DFT results

Within r2SCAN+rVV10, a vacuum-separated HfO$_{2}$ (001) slab containing 6 cation planes and constructed from the non-centrosymmetric orthorhombic structure (space group Pca2_1) (polar axis c, with 2 × (O added as a peroxide) on each face per 26 Å² cell, faces named by its polarization as cut) (remark: not checked against measurements; the film left that phase as it relaxed, and what it became depends on the search) is found to have a cation Bader charge averaged over cation layer 1 (layer 1 at the positive polar face) of 2.61 e, a cation Bader charge averaged over cation layer 2 (layer 1 at the positive polar face) of 2.65 e, a cation Bader charge averaged over cation layer 3 (layer 1 at the positive polar face) of 2.65 e, a cation Bader charge averaged over cation layer 4 (layer 1 at the positive polar face) of 2.65 e, a cation Bader charge averaged over cation layer 5 (layer 1 at the positive polar face) of 2.65 e and a cation Bader charge averaged over cation layer 6 (layer 1 at the positive polar face) of 2.61 e.
a free-standing (101) film of 8 cation layers cut from polar orthorhombic (Pca21) ZrO2 (polar axis c, with 1 × (Cl⁻ added on the positive face and H⁺ added on the negative face) per 37 Å² cell) was studied in r2SCAN+rVV10 (remark: not checked against measurements), where its cation Bader charge averaged over cation layer 1 (layer 1 at the positive polar face) equals 2.60 e, its cation Bader charge averaged over cation layer 2 (layer 1 at the positive polar face) equals 2.67 e, its cation Bader charge averaged over cation layer 3 (layer 1 at the positive polar face) equals 2.68 e, its cation Bader charge averaged over cation layer 4 (layer 1 at the positive polar face) equals 2.68 e, its cation Bader charge averaged over cation layer 5 (layer 1 at the positive polar face) equals 2.68 e and its cation Bader charge averaged over cation layer 6 (layer 1 at the positive polar face) equals 2.68 e.
Within r2SCAN+rVV10, an isolated slab of 10 cation layers cut parallel to the (010) plane of β-Ga$_{2}$O$_{3}$ (space group C2/m) (planes indexed using lattice constants 12.2, 3.0, 5.8 Å, surface oxygen replaced by NH, 3 on each face of the 69 Å² cell) (remark: not checked against measurements) is found to have a mean cation q$_{Bader}$ (cation layer 1 from the surface, two-face average) of 1.80 e, a mean cation q$_{Bader}$ (cation layer 2 from the surface, two-face average) of 1.86 e, a mean cation q$_{Bader}$ (cation layer 3 from the surface, two-face average) of 1.94 e, a mean cation q$_{Bader}$ (cation layer 4 from the surface, two-face average) of 1.96 e and a mean cation q$_{Bader}$ (cation layer 5 from the surface, two-face average) of 1.95 e.
an unsupported 6-cation-layer slab model of the (11$\bar{2}$0) surface of α-Al$_{2}$O$_{3}$ (corundum, R$\bar{3}$c) (indices based on a 4.8 × 4.8 × 13.0 Å unit cell, F substituted for 2 O per 36 Å² on each face, 2 F per O removed) was studied in r2SCAN+rVV10 (remark: not checked against measurements), where its mean cation q$_{Bader}$ (cation layer 1 from the surface, two-face average) equals 2.53 e, its mean cation q$_{Bader}$ (cation layer 2 from the surface, two-face average) equals 2.52 e and its mean cation q$_{Bader}$ (cation layer 3 from the surface, two-face average) equals 2.52 e.
Within r2SCAN+rVV10, a free-standing (100) film of 8 cation layers cut from tetragonal (P42/nmc) Hf0.5Zr0.5O2 (indexed on a 3.6 × 3.6 × 5.2 Å cell, Hf and Zr in alternate planes, with 1 H2O taken up on each face per 37 Å² cell) (remark: not checked against measurements; it may have no barrier to the lower form; sensitive to the arrangement of H; only metastable) is found to have a layer-averaged cation Bader charge (cation layer 1, numbered from the side with the higher vacuum level) of 2.63 e, a layer-averaged cation Bader charge (cation layer 2, numbered from the side with the higher vacuum level) of 2.66 e, a layer-averaged cation Bader charge (cation layer 3, numbered from the side with the higher vacuum level) of 2.68 e, a layer-averaged cation Bader charge (cation layer 4, numbered from the side with the higher vacuum level) of 2.68 e, a layer-averaged cation Bader charge (cation layer 5, numbered from the side with the higher vacuum level) of 2.69 e and a layer-averaged cation Bader charge (cation layer 6, numbered from the side with the higher vacuum level) of 2.67 e.
Within r2SCAN+rVV10, an isolated SnO$_{2}$(110) slab of 3 cation planes built from the α-PbO$_{2}$-like Pbcn phase (indices in the a, b, c = 4.7, 5.7, 5.2 Å setting, adsorbate-free) (remark: not checked against measurements) is found to have a mean cation q$_{Bader}$ (cation layer 1 from the surface, two-face average) of 2.52 e and a mean cation q$_{Bader}$ (cation layer 2 from the surface, two-face average) of 2.59 e.
anatase TiO$_{2}$ (100) (bulk I41/amd, free-standing slab, 8 cation layers) (2×1 supercell, 4 HCl adsorbed on each surface per 72 Å² cell) was studied in r2SCAN+rVV10 (remark: not checked against measurements), where its mean cation q$_{Bader}$ (cation layer 1 from the surface, two-face average) equals 2.31 e, its mean cation q$_{Bader}$ (cation layer 2 from the surface, two-face average) equals 2.35 e, its mean cation q$_{Bader}$ (cation layer 3 from the surface, two-face average) equals 2.36 e and its mean cation q$_{Bader}$ (cation layer 4 from the surface, two-face average) equals 2.36 e.
a free-standing (100) film of 5 cation layers cut from body-centred tetragonal (P42/mnm) AlN (indices in the a, b, c = 5.3, 5.3, 3.1 Å setting, adsorbate-free) was studied in r2SCAN+rVV10 (remark: not checked against measurements), where its mean cation q$_{Bader}$ (cation layer 1 from the surface, two-face average) equals 2.39 e, its mean cation q$_{Bader}$ (cation layer 2 from the surface, two-face average) equals 2.42 e and its mean cation q$_{Bader}$ (cation layer 3 from the surface, two-face average) equals 2.42 e.
a freestanding MgO thin film with (110) surfaces and 10 cation layers derived from the Fm-3m rocksalt structure (2×2 supercell, 2 NH$_{3}$ adsorbed on each surface per 50 Å² cell) was studied in r2SCAN+rVV10 (remark: not checked against measurements), where its mean cation q$_{Bader}$ (cation layer 1 from the surface, two-face average) equals 1.66 e, its mean cation q$_{Bader}$ (cation layer 2 from the surface, two-face average) equals 1.67 e, its mean cation q$_{Bader}$ (cation layer 3 from the surface, two-face average) equals 1.67 e, its mean cation q$_{Bader}$ (cation layer 4 from the surface, two-face average) equals 1.67 e and its mean cation q$_{Bader}$ (cation layer 5 from the surface, two-face average) equals 1.67 e.
a free-standing (10-10) film of 6 cation layers cut from wurtzite (P63mc) ZnO (2×1 cell, bare) was studied in r2SCAN+rVV10 (remark: not checked against measurements), where its mean cation q$_{Bader}$ (cation layer 1 from the surface, two-face average) equals 1.24 e, its mean cation q$_{Bader}$ (cation layer 2 from the surface, two-face average) equals 1.26 e and its mean cation q$_{Bader}$ (cation layer 3 from the surface, two-face average) equals 1.27 e.
a free-standing (110) film of 8 cation layers cut from zinc blende (F-43m) GaN (indices in the a, b, c = 4.5, 4.5, 4.5 Å setting, adsorbate-free) was studied in r2SCAN+rVV10 (remark: not checked against measurements), where its mean cation q$_{Bader}$ (cation layer 1 from the surface, two-face average) equals 1.52 e, its mean cation q$_{Bader}$ (cation layer 2 from the surface, two-face average) equals 1.60 e, its mean cation q$_{Bader}$ (cation layer 3 from the surface, two-face average) equals 1.60 e and its mean cation q$_{Bader}$ (cation layer 4 from the surface, two-face average) equals 1.61 e.